Computed values

When gaseous MoOCl2 is calculated with PW6B95-D3(BJ)//ωB97X-D3(BJ) (remark: the singlet is spin-contaminated, so the true gap may be twice this), the ΔE(triplet → singlet) is 25.4 kJ/mol.